Simulation summary

| formula | space group | theory | result |
|---|---|---|---|
| KCo<sub>2</sub>Se<sub>3</sub> | P2<sub>1</sub>/m, No. 11 | DFT (r2SCAN) | electrons per atom (filled shells, K 3p) 6.0; band centre from the valence band top (filled shells, K 3p) -14.44 eV; electrons per atom (filled shells, Co 3d) 7.6; band centre from the valence band top (filled shells, Co 3d) -2.15 eV; electrons per atom (filled shells, Se 4p) 4.7; band centre from the valence band top (filled shells, Se 4p) -3.25 eV |
| CaMg<sub>8</sub>Al<sub>4</sub> | I4/mmm, No. 139 | DFT (r2SCAN) | energy of formation -0.1 eV/atom |
| Mn<sub>2</sub>Pd<sub>5</sub>Pt<sub>2</sub> | P-1, No. 2 | DFT (r2SCAN) | bulk modulus 179 GPa |
| NaInSnS<sub>4</sub> | I-4, No. 82 | r²SCAN+rVV10 | distance to the next valence band 0.18 eV |